Calculated properties

r2SCAN+rVV10 predicts that a surface Al atom (bonded to 6 Ru and 3 Al, and to F of the adsorbate; level with the adsorbate-free surface's top heavy atom; one of 3 alike) beside reacted SF4 (split into FS (on Ru), F (on Al) and 2 × F (on Al and Ru)) on bare RuAl(110) (coverage 1.00 per nm²) (remark: other products may be lower) has a d_min(Al–Ru) of 2.47 Å, a largest bonded Al–Ru distance of 2.70 Å, a shortest Al–Al bond of 2.90 Å, a largest bond length d(Al–Al) of 2.99 Å and a surface–adsorbate Al–F bond length of 1.77 Å.